* P4/nmm BiOF(001) on I4mm Pb2ZrTiO6(110) [perovskite (100)]: r2SCAN+rVV10 work of separation 0.76 J/m², shortest distance across 2.26 Å, interface dipole -0.61 eV